DFT results

crystal, space group, functional, Np magnetic moment [μB]
Rb2KNpF6, "P21/c, monoclinic", r2SCAN+U, 3.44